Calculated properties

1. Sr2FeNbO6 (strontium iron niobate) [P21/c]: HSE (remark: not the ground state) E_f -2.74 eV/atom
2. Sc6Sb5Se [C2/m]: GGA-PBEsol E_f -1.11 eV/atom
3. Mn2Fe5Co [I4mm]: GGA-PBEsol E_f 0.04 eV/atom
4. BaCaAl4Se4Te4 [C222]: MACE-MPA-0 (machine-learned potential) E_f -1.05 eV/atom
5. SrV2O6 [C2/m]: r²SCAN+D3(BJ) E_f -2.80 eV/atom
6. RuPN [Pmn21]: OFR2 E_f -0.32 eV/atom
7. ZnSiO3 (zinc metasilicate) [Pnma]: r²SCAN+D3(BJ) E_f -2.31 eV/atom [experiment: ZnSiO3 (phase not stated): formation enthalpy -1262 kJ/mol]
8. Cd2Zn2Hg2S5Te [P1]: r²SCAN E_f -0.60 eV/atom